Computed values

Q: What does r2SCAN give for orthorhombic HfNb2Fe (space group No. 63)?
A: The volume per atom is 17.3 Å³ per atom.

Q: What does r2SCAN give for rhombohedral Sr2BiIn3O8 (space group No. 160)?
A: The ratio of bulk to shear moduli (K/G) is 3.49, the longitudinal speed of sound is 4.63 km/s, the shear sound velocity is 2.11 km/s, the mean sound speed is 2.37 km/s, the Debye temperature is 281 K and the amorphous limit of the lattice thermal conductivity is 0.77 W m⁻¹ K⁻¹.

Task: estimate the r2SCAN result for tetragonal CoNi2Pt (space group No. 139).
Answer: magnitude of ms(Co) with SOC 2.04 μB, magnitude of ms(Ni) with SOC 0.86 μB, magnitude of ms(Pt) with SOC 0.40 μB and total spin magnetic moment with spin-orbit coupling 3.89 μB per formula unit

Task: estimate the r2SCAN result for monoclinic Ba2InV3O11 (space group No. 14).
Answer: V 3d PDOS per atom integrated over occupied states 3.0, occupied V 3d band center relative to the valence band maximum -2.84 eV, O 2p PDOS per atom integrated over occupied states 4.9 and occupied O 2p band center relative to the valence band maximum -1.83 eV

Task: estimate the r2SCAN result for Ba2Au6SiBi (space group R-3m).
Answer: Bi 6s PDOS per atom integrated over occupied states 1.9, Bi 6s-band center vs. EF (occupied states) -10.92 eV, Bi 6p PDOS per atom integrated over occupied states 3.9 and Bi 6p-band center vs. EF (occupied states) -2.84 eV

Task: estimate the r²SCAN+rVV10 shifted to the HSE06 gap result for monoclinic Cs2CePr2Se6 (space group No. 12) (remark: 4f levels left out).
Answer: calculated absorption threshold measured from the band-gap energy 0.14 eV, direct absorption onset at α = 10 μm⁻¹ 2.57 eV, direct absorption coefficient at 589 nm 0.00 per μm and η_max of an ideal 0.5 μm thick solar cell (direct transitions only) 16.4 %

Task: estimate the r2SCAN result for orthorhombic Ba12MgAu5 (space group No. 71).
Answer: Fermi-level DOS including spin-orbit effects 0.88 per eV per atom

Task: estimate the r2SCAN result for cubic Sm3Os4Ge13 (space group No. 223).
Answer: Fermi-level DOS projected onto Sm 5d orbitals (per eV per Sm atom) 0.33, Fermi-level DOS projected onto Os 5d orbitals (per eV per Os atom) 0.57, Fermi-level DOS projected onto Ge 4s orbitals (per eV per Ge atom) 0.032 and Fermi-level DOS projected onto Ge 4p orbitals (per eV per Ge atom) 0.28

Q: What does r2SCAN give for tetragonal La2Ni3AgSb4 (space group No. 115)?
A: The N(EF) is 0.35 per eV per atom.

Task: estimate the r²SCAN+rVV10 result for triclinic C4H7CdN3O6S (space group No. 2).
Answer: me* at 4° from a 6.0 mₑ and conduction-band effective mass at 8° to the b direction 49 mₑ

Task: estimate the r2SCAN result for trigonal CsLiRuF6 (space group No. 149).
Answer: average QTAIM charge of Cs 0.96 e, average QTAIM charge of Li 0.92 e, average QTAIM charge of Ru 2.20 e and average QTAIM charge of F -0.68 e

Task: estimate the r²SCAN+U result for monoclinic PbGa2UBr8 (space group No. 10).
Answer: magnetic polarization J 0.053 T